HgSn3SbAs(001) surface (P2_1/m), film thickness 8.9 Å
functional: BEEF-vdW
work function: 4.3 eV

Y4Ga2N (I4/mmm)
functional: LDA
density of states within about 0.2 eV of the Fermi energy: 0.547 states/eV per atom

Zr2TaMoC4 (R3m), (11-20) surface, 4.8 Å film
functional: r2SCAN+SOC
density of states within about 0.2 eV of the Fermi energy: 0.344 states/eV per atom

AgInS2 (Pmn21), P substituting for S (next to 1 Ag and 3 In), 1 in 16
functional: HSE06
density of states within about 0.4 eV of the Fermi energy: 0.103 states/eV per atom

β-PtO2 (Pnnm), (100) surface, 6.7 Å film
functional: r2SCAN+D3(BJ)
γ_surf: 2.2 J m-2

Al2AsSb (I-42d), Pb substituting for Al, 1 in 20
functional: r2SCAN
ΔE_sub: 1.8 eV

TeSO4 (Ima2)
functional: HSE06
computed band gap: 4.4 eV

Ti4TaN4 (I4/m)
functional: SCAN+rVV10
density of states within about 0.4 eV of the Fermi energy: 0.387 states/eV per atom

CuSeO4 (C2/c), Nb at the Se position, 1 out of 6
functional: N12
computed maximum gap around the Fermi energy: 1.708 eV
computed E_LUMO − E_HOMO: 0.000 eV

TaNbC2(101) surface (I4_1/amd), film thickness 4.0 Å
functional: r2SCAN+SOC
density of states within about 0.2 eV of the Fermi energy: 0.332 states/eV per atom

IrNiSi (F-43m)
functional: r2SCAN
unit-cell parameter a: 5.443 Å
mass density: 11.49 g cm⁻³
mean nearest-neighbour (NN) spacing: 2.357 Å
shortest interatomic distance: 2.357 Å

K2TlBr3 (Immm)
functional: MACE-MPA-0 (machine-learned potential)
formation energy from the elements: -1.6 eV atom⁻¹

Sr2Pd4P3Sb (P-4m2), neutral H interstitial, 30-site supercell, all Δμ = 0 relative to the elemental phases
functional: vdW-DF2
remark: doubtful: it includes the strain energy of another functional's geometry
energy of formation: 0.7 eV

Al2In2SbTe3 (Imm2)
functional: PET-MAD-S 1.6 (machine-learned potential)
GH: 30.46 GPa
Young's modulus (Voigt–Reuss–Hill average): 76.06 GPa
Γ-point frequency of the computational cell's topmost phonon branch: 235.0 cm^-1
isotropic Poisson ratio (VRH): 0.248
polycrystalline longitudinal sound velocity: 3.862 km s⁻¹
isotropic aggregate VS: 2.235 km s⁻¹

GeBiTe3 (P-31m), nanosheet, 1L
functional: r2SCAN+D3(BJ)
cleavage energy Ecl: 0.3 J m-2

TiMnO4(001) surface (P2/c), film thickness 4.9 Å
functional: r2SCAN
remark: not the ground state
largest atomic spin magnetic moment: 2.523 Bohr magnetons

Hf3Zn2In (P4/mmm)
functional: r2SCAN
bulk modulus B: 113 GPa

MgAg3, (0001) thin film, thickness t ≈ 7 Å
functional: BLYP
remark: doubtful
work function: 3.8 eV

CaCo2P2, (100) film, about 8 Å thick (on the ordered crystal's own axes), with Mg for the outermost Ca
functional: r2SCAN
density of states within about 0.2 eV of the Fermi energy: 0.735 states/eV per atom

Ba5Ga2Bi5 (C2/m)
functional: PET-OMAD-S (machine-learned potential)
minimum optical phonon frequency ω_min at the Γ point (imaginary modes negative): 33.74 cm^-1

Ca2PtAs2 (C2/m), (001) surface, 9.6 Å film
functional: LDA
density of states within about 0.2 eV of the Fermi energy: 0.575 states/eV per atom

LuSbI6 (C2), nanosheet, 3-layer stack
functional: LDA
E_vac − E_CBM: 3.8 eV

ScBi3Se6 (P2_1/m)
functional: SOGGA
remark: doubtful: it includes the strain energy of another functional's geometry
formation energy from the elements: -0.6 eV atom⁻¹

ZrRu2Si2(100) surface (I4/mmm), film thickness 6.1 Å
functional: r2SCAN
γ_surf: 2.5 J m-2

Lu2Sc4Al2N (I4/mmm)
functional: r2SCAN
formation energy from the elements: -0.7 eV atom⁻¹

Ba7ZrCa4Au4 (Cm), intermediate defect pair
functional: PBEsol
density of states within about 0.4 eV of the Fermi energy: 1.049 states/eV per atom

InGa4N2As3(11-20) surface (R3m), film thickness 7.4 Å
functional: HSEsol
computed band gap: 1.6 eV

ZrCo4P2(001) surface (P4_2/mnm), film thickness 7.0 Å
functional: HSE06
remark: doubtful
work function: 4.4 eV

Y3PtZn3Si2, (10-10) film, about 12 Å thick (on the ordered crystal's own axes), with La for the outermost Y
functional: AM05
density of states within about 0.2 eV of the Fermi energy: 0.519 states/eV per atom

Hf3AuN (R-3m), C at the N position, 1 out of 7
functional: PBEsol
ΔE_sub: 1.9 eV

ScAuSnS2Se(010) surface (Cmcm), film thickness 21.0 Å
functional: r2SCAN
γ_surf: 0.3 J m-2

Al4P3As (P3m1)
functional: HSE06
formation energy from the elements: -0.7 eV atom⁻¹